ordered Cs$_{0.25}$Rb$_{0.75}$VF$_{3}$ (P6$_{3}$/mmc, No. 194); HSE; enthalpy of formation -3.09 eV/atom
HfNi$_{2}$Pt(212) slab (P4/mmm, No. 123), NM calculation; r²SCAN; surface formation energy 2.34 J m⁻²
RbNaTaNCl$_{4}$ (Ama2, No. 40); r2SCAN+rVV10; calculated band-gap energy 1.84 eV
MnVO$_{4}$ (Cmcm, No. 63); r2SCAN+U; OH adsorption free energy 1.42 eV; abs(ΔG_O* − ΔG_OH* − 1.6 eV) 0.64 eV
Tb4WGa12 (Im-3m); r²SCAN; incompressibility 89 GPa
Mg2Ir2Zn (Immm), (100) surface; r²SCAN; r²SCAN adsorption energy E$_{ads}$ of molecularly adsorbed CH$_{4}$ -0.12 eV
GeO$_{2}$ (germania) (Pbcn, No. 60), (011) slab; r²SCAN; surface formation energy 1.40 J m⁻²
Hf$_{4}$TaN$_{5}$ (I4/m, No. 87); r²SCAN; G 159 GPa; modulus of elasticity in tension 405 GPa